Computed values

SnSi7C8 in R3m; DFT-PBEsol; theoretical energy band gap 0.51 eV
orthorhombic Lu2 S2 Te1 in Immm; r²SCAN0; theoretical energy band gap 3.48 eV